According to r²SCAN+rVV10, the etch step Cl2(g) → Cl (on the site's neighbour Si) + Cl (on the site's own Si), with the surface's Si-Si (the named bond) parted (the first reaction of Cl2 near the Si-Si dimer bond of (*O)(*Si)(*SiCl)SiCl; O inserted in one of its back bonds) on Si(100)-(2×1):Cl with one Cl per dimer atom (simulation box with 1.18 nm² in-plane area) (remark: not checked against measurements) has a reactant adsorption energy (negative if bound) of -0.21 eV and a relative energy of the product (separated reactants = 0) of -2.37 eV. According to HSE06-D3(BJ)//r²SCAN+rVV10, the reaction O-MoCl4* + NH3 → O-MoCl3(NH2)* + HCl (co-reactant's ligand exchange; following O-H* + MoCl5 → O-MoCl4* + HCl; the grafted Mo is bonded to one O of the surface) on alpha-cristobalite SiO$_{2}$ (101) surface, single silanol coverage 4.9 /nm² (slab model with a 1.63 nm² lateral cell) (remark: not checked against measurements) has an adsorption energy before reaction (negative if bound) of -1.42 eV, an energy of reaction between isolated reactants and isolated products of 0.32 eV, a reaction energy for the lowest-energy site found, between separated reactants and separated products of 0.03 eV, an E(adsorbed products) − E(separated reactants), before desorption of -0.21 eV and an energy of desorption of the gaseous product of 0.53 eV.